Task: estimate the r2SCAN molecular dynamics result for a recoiling Sb atom in GaSb (F-43m) (bonded to 4 Ga, 144-atom cell at 0 K, kicked about 3° off [-1-1-1], 3° from pointing at a bonded neighbour, on a line that passes 0.1 Å from the Ga atom 2.6 Å ahead, one trajectory after a recoil of 8.29 eV).
Answer: number of surviving Ga vacancies 1, number of surviving Sb vacancies 0.00, residual misplaced atom count (interstitial, shifted or anti-site) 1, number of same-species replacements 0.00 and final PKA distance d_final from its starting site 0.3 Å

Q: What does DFT-LDA give for wurtzite ZnO:Ga with 12.5% cation-site substitution and 6.25% of cation sites vacant for charge compensation (fully relaxed, one Zn39Ga6O48 SQS, uniform switching through the layered hexagonal (P6_3/mmc) structure) (remark: the same calculation in r2SCAN+rVV10 missed its lab check; real films switch at far lower fields)?
A: The E_c (intrinsic, max. path slope, forward) is 14.1 MV/cm and the E_c,int from the path's maximum slope, backward direction is 12.0 MV/cm.

Q: What does binary-encounter-Bethe (BEB) theory on G0W0 levels//ωB97X-D3(BJ) give for gaseous InMeI (name: iodo(methyl)indium) (remark: not checked against measurements)?
A: The total electron-impact ionization cross section Q_ion(8 eV) is 0.0431 Å², the total electron-impact ionization cross section Q_ion(10 eV) is 0.619 Å², the total electron-impact ionization cross section Q_ion(12 eV) is 2.13 Å², the total electron-impact ionization cross section Q_ion(15 eV) is 4.35 Å², the total electron-impact ionization cross section Q_ion(20 eV) is 7.51 Å² and the total electron-impact ionization cross section Q_ion(30 eV) is 11.2 Å².

Q: What does HSE06 on r2SCAN geometries give for an O atom (bonded to 3 Ga; 3.13 Å from the defect) at an O vacancy holding one H (charge -1; as H on metal; the missing O was bonded to 3 Ga; nearest metals Ga at 1.4 Å, Ga at 1.5 Å, Ga at 2.6 Å, Ga at 2.8 Å and Ga at 3.4 Å) in Ga2O3 (amorphous) (remark: such values missed their lab check; a learned potential made the glass; the structure isn't a minimum in HSE06; metals trap two of the electrons)?
A: The ¹⁷O quadrupole coupling C_Q (eQV_zz/h) is 5.30 MHz.